Simulation summary

At the level of a mean-field microkinetic model on r2SCAN+rVV10//rev-vdW-DF2 (worse than guessing on published processes), thermal ALD cycle Ir(CH2CHCH2)(CO)3/purge/1,3-cyclohexadiene/purge for Ir growth on Ir(111) (doses: 10 Pa for 2 s then 100 Pa for 10 s, with 5 s purges, chd: 1,3-cyclohexadiene) (remark: this model missed its lab check; the model has no sink for the precursor's carbon, so any that stays limits growth; no growth of Ir, with solid C favoured; that may be false, as this functional puts deposition too far uphill) shows a net Ir growth per cycle (200 °C) of 0.00 atoms/nm², a net Ir growth per cycle (300 °C) of 0.00 atoms/nm² and a net Ir growth per cycle (400 °C) of 0.00 atoms/nm².